DFT results

DFT-r2SCAN run on BiAgOTe [P4/nmm] finished: volume per atom = 21.2 Å3/atom
DFT-r2SCAN run on ThCu3 [Pmmn] finished: volume per atom = 17.8 Å3/atom